We ran PBE0-D3(BJ) on a saddle from the learned potential OrbMol-v2 on the gas-phase oxidative addition TaHCp2 + PH3 → TaH2(PH2)Cp2 (remark: not checked against measurements; DFT didn't confirm this saddle; strong spin-orbit coupling is left out) and found that its transition-state electronic energy relative to the separated reactants, triplet path is 144.4 kJ/mol.
When the gas-phase insertion reaction of SiH2 with RuCl4 giving Ru(SiH2Cl)Cl3 is calculated with r²SCAN-D4 on a saddle from the learned potential OrbMol-v2 (remark: not checked against measurements; DFT didn't confirm this saddle; a ground state's spin is unsure), the electronic energy of the transition structure in step 1 of the 2-step singlet mechanism referenced to the isolated reactants is -58.0 kJ/mol and the electronic energy of the transition structure in step 2 of the 2-step singlet mechanism referenced to the isolated reactants is -318.4 kJ/mol.
When the gas-phase ligand exchange Pt(CH3)2(cod) + Al(N(CH3)2)3 → Pt(N(CH3)2)(CH3)(cod) + Al(N(CH3)2)2(CH3) (cod: 1,5-cyclooctadiene) is calculated with PW6B95-D3(BJ) on a saddle from the learned potential OrbMol-v2 (remark: not checked against measurements; DFT didn't confirm this saddle), the electronic energy of the singlet transition state relative to the separated reactants is -8.6 kJ/mol.
We ran r²SCAN-D4 on a saddle from the learned potential OrbMol-v2 on the gas-phase abstraction MoCp2Cl2 + H → MoCp2Cl + HCl (remark: not checked against measurements; DFT didn't confirm this saddle) and found that its doublet transition-state energy without ZPE, relative to the free reactants is 10.7 kJ/mol.
When the gas-phase protolysis TiCl4 + CH3C(O)OH → Ti(CH3C(O)O)Cl3 + HCl is calculated with ωB97M-V on a saddle from the learned potential OrbMol-v2 (remark: not checked against measurements; DFT didn't confirm this saddle), the electronic energy of the singlet transition state relative to the separated reactants is 9.4 kJ/mol.